Simulation summary

SrI₂ in Pbca, #61 by r²SCAN+D3 (remark: with a line 65% as strong at 61 cm⁻¹) → Raman shift of the strongest line above 50 cm⁻¹ 106 cm-1
InAl₂N₃ in Cmc2₁, #36 by r2SCAN meta-GGA (remark: with a line 81% as strong at 440 cm⁻¹) → Raman shift of the strongest line above 50 cm⁻¹ 556 cm-1